DFT results

interstitial H near the interface of Al2O3 on cation-terminated In0.5Ga0.5As(001), 0.4 Å into the amorphous Al2O3 from interface 1, the upper cation-terminated (001) face of In0.5Ga0.5As against Al2O3, bonded to 1 O at charge +1, bonded to 1 In at charge -1 / HISS (remark: one site in one model; one charge is only metastable; includes a wider rearrangement of the stack; the H stays a proton, with its electrons on the stack's own atoms; not converged with the cell's size; a charge may be bound only by the small cell; the same calculation in HSE06 missed its lab check) / transition level above valence band of In0.5Ga0.5As (0/-1): 0.94 eV